DFT results

* RuSi in Pm-3m, Ge migration by the vacancy mechanism, on Ru's site, paired with a vacancy of Ru: PBEsol on r²SCAN geometries (remark: not checked against measurements; may not be converged with the cell's size) solute–vacancy binding enthalpy at 0 K (positive when the pair is bound) 0.30 eV
* Mo<sub>2</sub>C (dimolybdenum carbide) in Pbcn, vacancy-mediated migration of Ag, on the Mo site, paired with a V_Mo, axes a < c < b: optB86b-vdW on r²SCAN geometries (remark: not checked against measurements) solute–vacancy binding enthalpy at 0 K (positive when the pair is bound) 0.48 eV